Calculated properties

| Crystal | Space group | Method | Volume [Å³ per atom] |
|---|---|---|---|
| NbO6TiY | P-31c | DFT (r2SCAN) | 12.4 |